Calculated properties

Q: What does r2SCAN with a full core hole give for an O atom (of a hydroxyl; neighbours In at 2.23 Å (which has 5 O), In at 2.26 Å (6 O), In at 2.31 Å (5 O); H at 0.995 Å; 1.0 Å from the defect) at interstitial H (charge +1; as a hydroxyl; nearest metals In at 2.6 Å, In at 2.6 Å, In at 2.7 Å, Ga at 2.8 Å and In at 3.0 Å) in amorphous In-Ga-Zn oxide (In:Ga:Zn = 4:2:3) (remark: such values missed their lab check; a learned potential made the glass)?
A: The O K-edge XAS onset shift vs. the same atom in the defect-free structure is 2.00 eV and the shift of the intensity-weighted mean energy of the O K-edge absorption vs. the same atom with the defect absent is 0.86 eV.

Q: What does rev-vdW-DF2 give for the band of the symmetric Hf-Cl stretch of Cl bonded to Hf (one mode per cell) at the reacting site after the step Si-H* + HfCl4 → Si-HfCl3* + HCl on H–Si(100)(2×1) with one Si–H bond per dimer atom (cell covering 1.2 square nanometres) (remark: the product may have lower forms)?
A: The average interatomic distance in the bonds that stretch is 2.313 Å.

Task: estimate the PBE0-D3(BJ)//ωB97X-D3(BJ) result for the gas-phase dissociative electron attachment e⁻ + TiCl(NMe2) → TiCl⁻ + NMe2 (remark: not checked against measurements).
Answer: 0 K thermochemical limit for the reaction 2.49 eV

Task: estimate the r2SCAN+rVV10 result for the reaction N-H* + Ti(NMe2)4 → N-Ti(NMe2)3* + HNMe2 (first ligand exchange) on beta-Si3N4 (0001) surface, 6.0 NH2/nm² + 6.0 NH/nm² (cell cross-section 1.50 nm² parallel to the surface).
Answer: Ti-N bond length of the newly formed bond in the product 1.93 Å